Simulation summary

Crystal & Space group & Case & Functional & Remark & Result \\
\hline
a-InGaO (In:Ga = 1:5) & - & Ga atom (bonded to 5 O at 1.88 to 2.00 Å) (the lower in coupling of 2 such), defect-free quenched configuration #5 & HSE06 on r²SCAN geometries & such values missed their lab check; a learned potential made the glass & ⁷¹Ga NMR quadrupolar coupling parameter C_Q 10.2 MHz \\
a Si dangling bond (backed by three O) near the interface of SiO2 on Si0.5Ge0.5(001) strained to Si & - & 3.6 Å into the amorphous SiO2 from interface 2, total charge 0, reaction: Si-H + NH3 → Si-NH2 + H2 & HSE06 & one path at one site in one model; an end point may not be fully relaxed; the reactants have a lower arrangement; not checked against measurements & barrier for the forward reaction 1.39 eV \\
a-GaZnO (Ga:Zn = 1:1) & - & Zn atom (bonded to 4 O; 3.23 Å from the defect) at an O vacancy (charge 0; the missing O was bonded to 2 Ga and 1 Zn; nearest metals Ga at 1.4 Å, Zn at 1.8 Å, Ga at 2.0 Å, Zn at 3.1 Å and Zn at 3.2 Å) & HSE06 on r²SCAN geometries & such values missed their lab check; a learned potential made the glass & nuclear quadrupole coupling constant C_Q of ⁶⁷Zn -21.0 MHz \\
BCl2(NC4H8)(g) dissociating to BCl2(g) and NC4H8(g) & - & ligand: pyrrolidino & r²SCAN-D4//ωB97X-D3(BJ) & not checked against measurements & dissociation energy at 0 K 4.99 eV \\
amorphous In-Ga-Zn oxide (In:Ga:Zn = 3:2:1) & - & O atom (neighbours Zn at 1.99 Å (which has 4 O), In at 2.07 Å (6 O), In at 2.11 Å (6 O), In at 2.61 Å (5 O); 2.44 Å from the defect) at interstitial H (charge -1; as H on metal; nearest metals In at 1.8 Å, In at 1.9 Å, Zn at 3.0 Å, In at 3.2 Å and Ga at 3.2 Å) & HSE06 ΔSCF on r²SCAN geometries & not checked against measurements; a learned potential made the glass; usually not the lowest form at this charge; includes a lasting rearrangement of the glass; without the cell's charged background, about 0.2 eV higher per unit of positive charge & O 1s core-level binding energy shift relative to the O average in the defect-free film -0.20 eV \\
a-ZrF4 & - & reaction ZrBr4* → Zr vacancy + ZrBr4(g) at a top Zr atom (originally bonded to 6 F), surface unit cell of 1.39 nm² & rev-vdW-DF2//r²SCAN+rVV10 & not checked against measurements; a state may be metastable; one site of one small amorphous model & E_des(etch product) 0.60 eV \\
gaseous SeO2(OH) & - & name: hydroxodioxoselenium & binary-encounter-Bethe (BEB) theory on G0W0 levels//ωB97X-D3(BJ) & not checked against measurements & 12 eV total electron ionisation (EI) cross-section 0.0268 Å²; 15 eV total electron ionisation (EI) cross-section 0.589 Å²; 20 eV total electron ionisation (EI) cross-section 2.14 Å²; 30 eV total electron ionisation (EI) cross-section 4.69 Å²; 50 eV total electron ionisation (EI) cross-section 7.23 Å²; 70 eV total electron ionisation (EI) cross-section 8.07 Å² \\
disilicon dinitride oxide & Cmc2_1, No. 36 & oxygen on the nitrogen site, net magnetization 0 μB (q = -1), 1 μB (q = -2), metastable geometry for q = -1 & HISS & one charge is never the lowest (negative U); from an extrapolated curve; such barriers missed their lab check, and real ones can be far lower & Marcus barrier height for electron trapping at the defect with charge -1 0.20 eV; Marcus barrier for hole capture in charge state -2 2.46 eV \\
(101) surface of α-cristobalite SiO2 with 4.9 Q³ silanols/nm² & - & band of the O-H stretch of weakly hydrogen-bonded OH bonded to Si (the higher in wavenumber of 2 such; 2 modes per cell) at the reacting site before the step O-H* + SiMe3(OEt) → O-SiMe2(OEt)* + CH4, 1.6 nm² supercell & PBEsol & not checked against measurements; rough, from few k-points & in-plane infrared intensity Ix + Iy per cell 790 km/mol \\
an N dangling bond (backed by two Si) with S in place of the N near the interface of Si2N2O on Si(001) & - & 0.4 Å into the amorphous Si2N2O from interface 1 & HISS & one site in one model; one charge is only metastable; a nearby site is lower; a lower state of another sort isn't counted; includes a wider rearrangement of the stack; its depth differs with its charge; the same calculation in HSE06 missed its lab check & +1/0 trap level above the silicon valence band edge -0.98 eV \\
Os_1 on W(110) & - & - & r²SCAN+rVV10 & this method missed its lab check on barriers & Ed (hopping, easiest direction) 1.047 eV \\
SnO2 & P42/mnm & cleavage on the (101) plane, rutile-type structure, cut between atomic planes 1.03 Å apart, with O outermost on both sides & r2SCAN & - & rigid decohesion energy at an opening of 1.4 Å 3.460 J/m2; rigid decohesion energy at an opening of 1.9 Å 3.878 J/m2; rigid decohesion energy at an opening of 2.6 Å 4.110 J/m2; rigid decohesion energy at an opening of 3.6 Å 4.200 J/m2; unrelaxed cleavage energy at full separation 4.221 J/m2 \\
amorphous 1:1:4 indium-gallium-zinc oxide & - & In atom (neighbours O at 2.06, 2.08, 2.16, 2.22 and 2.27 Å; nearest metal Zn at 2.98 Å), defect-free quenched configuration #6 & HSE06 ΔSCF on r²SCAN geometries & not checked against measurements; a learned potential made the glass & In 3d core-level binding energy shift relative to the In average in the defect-free film -0.07 eV \\
anatase TiO2 & I41/amd & vanadium (V, which isn't a vacancy) on Ti's site, net spin 1 μB at charge +2 and 0 μB at charge +1 & HISS & the same atoms are lower as another defect; such values missed their lab check & structural relaxation energy of the q = +2 state from the atomic positions of the q = +1 state 1.51 eV; HR factor, q = +2, starting at the q = +1 geometry 35; effective vibrational quantum ħΩ at charge +2 along the generalized coordinate Q between charge states +2 and +1 39 meV; structural relaxation energy of the q = +1 state from the atomic positions of the q = +2 state 1.64 eV; HR factor, q = +1, starting at the q = +2 geometry 33; effective vibrational quantum ħΩ at charge +1 along the generalized coordinate Q between charge states +2 and +1 45 meV \\
amorphous In-Zn oxide (In:Zn = 2:1) & - & In atom (bonded to 6 O at 2.10 to 2.30 Å) (the lower in coupling of 2 such), defect-free, quenched sample 3 & HSE06 on r²SCAN geometries & such values missed their lab check, which had only other elements; a learned potential made the glass & QCC C_Q for In-115 144 MHz \\
a-InZnO (In:Zn = 1:1) & - & In atom (bonded to 6 O; 3.76 Å from the defect) at an O vacancy (charge +2; the missing O was bonded to 2 In and 2 Zn; nearest metals Zn at 2.4 Å, In at 2.5 Å, Zn at 2.7 Å, In at 2.8 Å and Zn at 2.9 Å) & LAK on r²SCAN geometries & such values missed their lab check, which had only other elements; a learned potential made the glass; the sign means little, as η is near 1 & QCC C_Q for In-115 -180 MHz \\
amorphous indium aluminum zinc oxide (In:Al:Zn = 3:1:2 in atomic ratio) with interstitial hydrogen & - & realization no. 5 of the 154-atom cell & HSE06 (relaxed in HSE06) & a learned potential made the glass; not checked against measurements; the RPA puts such levels lower in energy & conduction band minimum minus the (+1/-1) transition level from the lowest formation energy over sites in each charge state (only the hydride included for -1) -0.88 eV; E_CBM − ε(+1/-1), each charge state in its own ground-state site -0.55 eV \\
hydroxylated (-111) surface of monoclinic HfO2 with 2.3 terminal and 2.3 bridging OH groups per nm² & - & Br atom (in Br2HHfO; bonded to Hf) of the adsorbed product of the step O-HfBr3* + H2O → O-HfBr2(OH)* + HBr (earlier: HfBr4 binds at O-H and loses Br as HBr), coverage = 0.76/nm2 & PBEsol ΔSCF on r²SCAN+rVV10 geometries & its lab check passed, but had no case like this; the product may have lower forms & Br 3d5/2 BE (vs. E_vac of the adsorbate-free surface, one-point calibration to experiment) 74.07 eV \\
a 5-atom Re cluster on monolayer MoSe2 & - & lowest form found, unreacted with the surface & rev-vdW-DF2 & the same calculation in r2SCAN+rVV10 missed its lab check; rests on an intact structure that is metastable against reacting with the surface & per-atom dissociation energy of the supported cluster into isolated adatoms 3.22 eV; dissociation energy for loss of one atom as an isolated adatom 4.48 eV; fragmentation energy into adsorbed clusters of 3 and 2 atoms 5.16 eV \\
clean (100) face of silicon with p(2×2)-ordered buckled dimers & - & band of the antisymmetric Si-C stretch of CH3 bonded to Si (mixed with the rock of CH3 bonded to Si; 2 modes per cell) at the reacting site after the step SiMe3(NMe2) → SiMe3* + NMe2*, 1.2 nm² supercell & PBEsol & the product may have lower forms & mean harmonic wavenumber weighted by IR intensity 671 cm-1 \\
S-substitutional Ta in freestanding ML 2H-WS2 & - & - & r²SCAN+rVV10 with spin–orbit coupling & such values missed their lab check & (+/0) level relative to the valence band maximum 0.72 eV; (+/0) level's depth below the conduction band minimum 0.99 eV; Fermi-level position of the +1/0 charge-state transition, with the vacuum level as zero -5.00 eV; (0/-) level relative to the valence band maximum 2.01 eV; (0/-) level's depth below the conduction band minimum -0.30 eV; Fermi-level position of the 0/-1 charge-state transition, with the vacuum level as zero -3.71 eV \\
argutite (germanium oxide) & - & nitrogen atom occupying an oxygen lattice site, net magnetization 0 μB (q = +5), 1 μB (q = +4), metastable geometry for q = +5 & HISS & it has rearranged away from the named sites; the same atoms are lower as another defect; an unsure charge correction; such barriers missed their lab check, and real ones can be far lower & Marcus barrier height for electron trapping at the defect with charge +5 1.01 eV; classical hole trapping barrier from configuration-coordinate potential energy curves, defect charge +4 before capture 0.22 eV; Marcus barrier for hole capture in charge state +4 0.21 eV \\
Cl/Ge(100)-(2×1) with Cl-Ge-Ge-Cl dimers & - & etch step (*Ge)2(*GeCl)GeCl + HF(g) → (*Ge)2GeClF + *GeHCl (HF breaking the Ge-Ge dimer bond), 1.28 nm² supercell & RPBE//r²SCAN+rVV10 & not checked against measurements & adsorption energy of the pre-reaction complex (negative if exothermic) 0.23 eV \\
ordered Ga0.25Al0.75P & P-43m, No. 215 & boron atom occupying a phosphorus lattice site, atomically ordered alloy & DD-RSH-CAM & - & nearest-neighbor B-Ga distance (charge state -2) 2.06 Å; distance of the B atom from the lattice site, charge -2 0.01 Å \\